First-principles data

Within optB88-vdW//rev-vdW-DF2, Ta(CH3)* on Al-terminated Al3Ta(110) (remark: the same calculation in rev-vdW-DF2 missed its lab check) is found to have a formation energy w.r.t. Ta(s) + CH4(g) + H2(g) of 1.98 eV.
Within HSE06, vacant O site near the boundary between non-crystalline Al2O3 and non-crystalline InGa3Zn2O8 (with the Fermi level at the a-InGa3Zn2O8 VBM and O2 molecules as reference state, 2.4 Å into a-InGa3Zn2O8 from interface 1, bonds to 2 gallium and 2 zinc) (remark: one site in one model; includes a wider rearrangement of the stack; not converged with the cell's size; a lower structure may be missing; not checked against measurements) is found to have an E_form(q = +2) of -1.54 eV.
a V_Ge center in the near-interface region of SiO2-on-Si0.75Ge0.25(001) with Si0.75Ge0.25 strained in plane to Si (2.1 Å into the Si0.75Ge0.25 from interface 1, at a site bonded to 1 Ge + 3 Si, Fermi level at the VBM of Si0.75Ge0.25, against Ge) was studied in HSE06 (remark: one site in one model; not checked against measurements), where its E_form(q = +1) equals 2.17 eV and its E_form(q = -2) equals 3.52 eV.
Within optB88-vdW//rev-vdW-DF2, CH3CH2CH2CH* on Si-terminated t-WSi2(112) (remark: the same calculation in rev-vdW-DF2 missed its lab check) is found to have a formation energy relative to CH4(g) and H2(g) of 2.20 eV.
cyclo[C(CH3)(O)CHCHCHCHCH]* on Mo(110) was studied in r²SCAN+rVV10//rev-vdW-DF2 (remark: the same calculation in rev-vdW-DF2 missed its lab check), where its ΔEf (vs. CH4(g), H2O(g), H2(g)) equals 4.94 eV.
Within optB88-vdW//rev-vdW-DF2, cyclo[CH2CH2CH2CHCHCH] adsorbed on Rh(211) (remark: the same calculation in rev-vdW-DF2 missed its lab check) is found to have a formation energy relative to CH4(g) and H2(g) of 3.38 eV.
the Si-terminated MoSi2(10-11) slab (hexagonal bulk structure) with SiCl adsorbed was studied in RPBE//rev-vdW-DF2 (remark: the same calculation in rev-vdW-DF2 missed its lab check), where its ΔEf (vs. SiH4(g), HCl(g), H2(g)) equals -1.22 eV.
cyclo[CH2CH2CH2CH2CH2CH]* on Ru(10-15) was studied in rev-vdW-DF2 (remark: this method missed its lab check), where its formation energy relative to CH4(g) and H2(g) equals 3.28 eV.
Within DD-PBE0, interstitial fluorine in amorphous indium gallium zinc oxide (In:Ga:Zn = 1:1:4) (site where it relaxes to a fluoride ion in the -1 charge state, F coordinated to two Zn (2.02, 2.07 Å) and one In (2.23 Å), Fermi level at the CBM, referenced to ½F2) (remark: a learned potential made the glass; not checked against measurements; one site in one model) is found to have an E_form, charge state -1 of -3.58 eV.
Within optB88-vdW//rev-vdW-DF2, NiF on Ni-terminated delta-Ni2Si(100) (axes b < a < c) (remark: the same calculation in rev-vdW-DF2 missed its lab check) is found to have a formation energy w.r.t. Ni(s) + HF(g) + H2(g) of -0.21 eV.
Within r2SCAN, a near-interface H_i at the GaN(0001)/pseudomorphic Al0.25Ga0.75N interface (2.5 Å into the Al0.25Ga0.75N from interface 1, the Ga face, (0001), of GaN against Al0.25Ga0.75N, bonded to 1 Ga + 1 N at charge +1, bonded to 1 Al + 2 Ga at charge -1, Fermi level at the VBM of GaN, against H2 molecules) (remark: one site in one model; its depth differs with its charge; not checked against measurements) is found to have an E_form(q = +1) of -0.02 eV.
Within r2SCAN, F on O's site in amorphous In-Ga-Zn oxide (In:Ga:Zn = 1:1:2) (at an O site originally bonded to Zn at 1.92 Å, Zn at 1.95 Å, In at 2.11 Å, Fermi level at the conduction band minimum, against ½F2 and ½O2) (remark: a learned potential made the glass; not checked against measurements; one site in one model; in a larger cell the conduction band may take its electrons; includes a lasting rearrangement of the glass) is found to have an E_form, charge state -1 of -0.10 eV.
Within HSE06 (relaxed in HSE06), oxygen interstitial defect in a-Ga-Zn-O, Ga/Zn = 1/2 (at a site where it rests at charge 0 as a peroxide ion, with O bonded to Zn at 1.97 Å, Ga at 2.21 Å, Zn at 2.24 Å, and O bonded to Zn at 1.93 Å, Zn at 2.00 Å, Fermi level at the conduction band minimum, against ½O2) (remark: a learned potential made the glass; not checked against measurements, and a related check on crystals missed; one site in one model) is found to have an E_form, charge state 0 of 0.98 eV and an E_form, charge state -1 of 0.16 eV.
Within r2SCAN, N_O in amorphous In-Ga-Zn-O (In:Ga:Zn = 5:1:3) (O site with d(O–Zn) = 1.99 Å and d(O–In) = 2.05, 2.09 Å in the defect-free cell, εF at CBM, μ = ½E(N2) and ½E(O2)) (remark: a learned potential made the glass; not checked against measurements, and a related check on crystals missed; one site in one model) is found to have an E_form, charge state +1 of 5.49 eV.
Within r2SCAN, near-interfacial oxygen vacancy in the Al2O3/Al0.25Ga0.75N(0001) system (0.8 Å into the amorphous Al2O3 from interface 1, the Ga face, (0001), of Al0.25Ga0.75N against Al2O3, at a site bonded to 2 Al + 1 Ga, Fermi level at the VBM of Al0.25Ga0.75N, against O2 molecules) (remark: one site in one model; not checked against measurements) is found to have an E_form(q = +1) of 3.73 eV and an E_form(q = 0) of 5.47 eV.
Within RPBE//rev-vdW-DF2, CHCHCH* on Si-terminated CoSi2(111) precovered with 16.1 Si*/nm² (A = 1.12 nm²) (remark: the same calculation in rev-vdW-DF2 missed its lab check on clean surfaces) is found to have a formation energy relative to CH4(g) and H2(g) of 4.53 eV and an E_ads − E_ads(clean surface), positive if weaker of 0.39 eV.